compound & space group & theory & distance to the next valence band [eV] \\
\hline
BaHo$_{2}$S$_{4}$ & No. 62 & r2SCAN+rVV10 & 0.01 \\